First-principles data

When monoclinic Ga2K2S2TeSe [#6] is calculated with DFT (PBEsol), the mean distance from the K site to its 4 nearest neighbours is 3.124 Å.